1. Cs2ClF [P4/mmm]: DFT-r2SCAN volume per atom 36.6 Å3/atom
2. In3Te2SeS [P-1]: DFT-PBEsol volume per atom 26.7 Å3/atom
3. InAl2GaP3As [Pm]: MS2 volume per atom 22.3 Å3/atom
4. TaWSiC3 [Cm]: PET-OMAD-S (machine-learned potential) volume per atom 12.3 Å3/atom
5. Bi2S2Te [R3m]: r²SCAN+D3(BJ) volume per atom 28.7 Å3/atom
6. Y4ScAs5 [I4/m]: PET-OMat-S (machine-learned potential) volume per atom 24.0 Å3/atom
7. ZnCd4S2Te3 [Cm]: DFT-PBEsol volume per atom 28.7 Å3/atom
8. Rb2TeSeS4 [P1]: DFT (LDA) volume per atom 28.7 Å3/atom
9. SnGeC4Si2 [I-4]: DFT-PBEsol volume per atom 12.0 Å3/atom
10. HgZn4S4Se [Imm2]: DFT-r2SCAN volume per atom 21.4 Å3/atom
11. BaPtBi3 [Pmn21]: SevenNet-l3i5 (machine-learned potential) volume per atom 32.0 Å3/atom
12. BaZrNb2O8 [P-3m1]: DFT-HSE06 volume per atom 18.2 Å3/atom